Computed values

When a neutral vacancy on the Cd sublattice (V_{Cd}) (next to 4 Te) in orthorhombic Cd₅S₂Te₃ (Imm2) (30-site supercell) is calculated with DFT-r2SCAN, the mean outward shift of the defect site's first shell of neighbours is -0.320 Å and the largest shift of a host atom is 0.374 Å.
When triclinic Os₄Sb₄Te₃S (P1) is calculated with DFT-HSE06, the volume is 21.1 Å³ per atom.
We ran DFT-PBEsol on a Cl-for-S substitution (Cl_{S}) (site 7 of 7) in rhombohedral MgZn₆S₇ (R3m) (1 out of 21) and found that its substitution energy is 1.53 eV.
When a Cu-for-Au substitution (Cu_{Au}) (site 1 of 3) in rhombohedral Ba₃Au₄ (R3̄) (1 out of 16) is calculated with r2SCAN+SOC (remark: doubtful: it includes the strain energy of another functional's geometry), the substitution energy is 1.43 eV.
We ran MS-PBEl on BaCaSrFeO6 (I-4) and found that its net moment is 0.40 μB per atom.
We ran SevenNet-l3i5 (machine-learned potential) on the (001) face of monoclinic CuSnSbSe₃ (P2₁/m) (8.7 Å thick film) and found that its surface energy is 0.10 J/m².
When a (11-20) film of SrAgCu (about 11 Å thick, with Au for the outermost Ag) is calculated with DFT-PBEsol, the computed band gap is 0.00 eV.
When a neutral vacancy on the N sublattice (V_{N}) (site 4 of 8) in monoclinic SnSi₅N₈ (Pm) (28-site supercell) is calculated with GW (G0W0 from r2SCAN), the computed widest gap near the Fermi level is 1.291 eV and the computed gap between filled and empty levels is 0.916 eV.
When the (001) face of monoclinic Sr₂SnS₃ (C2/c) (7.9 Å thick film) is calculated with HSEsol (remark: doubtful: it includes the strain energy of another functional's geometry), the surface energy is 0.44 J/m².
When orthorhombic Zr₃Ti₃Ta₂N₂ (Fmmm) is calculated with DFT-PBEsol, the energy of formation is -0.74 eV per atom.
When K5Na3O4 (Imm2) is calculated with r2SCAN+rVV10 (remark: doubtful: it includes the strain energy of another functional's geometry), the energy of mixing from K2O and Na2O in the P42/mnm structure is 17.64 meV/atom.
We ran DFT-PBEsol on the (010) face of monoclinic MnZnF₄ (P2₁/c) (9.6 Å thick film) (remark: not the ground state) and found that its largest spin moment on one atom is 4.050 μB.